Computed values

r2SCAN meta-GGA predicts that Y3Au4 (R-3) has a Bader partial charge averaged over Y sites of 1.79 e and a Bader partial charge averaged over Au sites of -1.34 e.